With rev-vdW-DF2, we obtain for the elementary step NH3* + O* ⟶ NH2* + OH* on O-precovered Ir(111) at 7.8 O per nm² (surface cell area 1.03 nm²) a N-H distance in the transition state (breaking bond) of 1.39 Å, a H-O distance in the transition state (forming bond) of 1.14 Å, a magnitude of the transition state's imaginary frequency (rigid slab) of 633 cm-1, a net Bader charge on the adsorbate in the transition state of -0.52 e and a zero-point correction to the forward barrier of -0.17 eV. Calculations on the third transition state in the aqueous cleavage of the Si-N bond of Si(OH)-NH at a corner of the cage Si4(NH)6, whose other corners bear H (a cluster model of silicon nitride) by water (helped by H3PO4) (3 further explicit waters, etchant at 1 mol/L, associative path; at this point: Si-O forms) with ωB97M-V/SMD//B3LYP-D4 yield a Si-N Wiberg bond order (bond to the leaving group) of 0.52, an intrinsic atomic orbital charge on the central Si of 1.76 e, an intrinsic atomic orbital charge on the leaving N of -0.96 e and a Si-O Wiberg bond order (forming bond) of 0.07. With B3LYP-D4/C-PCM, we obtain for the first intermediate in the aqueous cleavage of the Si-O bond of Si(OSiH3)3-OH (a cluster model of SiO2) by HF with H3PO4 (3 further explicit waters, etchant at 1 mol/L, its parts already together, associative path; at this point: adduct) a Si-O distance (bond to the leaving group) of 1.704 Å, a Si-F distance (new bond) of 1.743 Å and an angle between the new bond and the bond to the leaving group of 88 degrees. With LAK + defect scattering theory, we obtain for carbon at an interstitial site in TiSi2 (space group Cmcm) (remark: not checked against measurements) a residual resistivity in the dilute limit (averaged over directions) of 23.4 μΩ cm per at.%.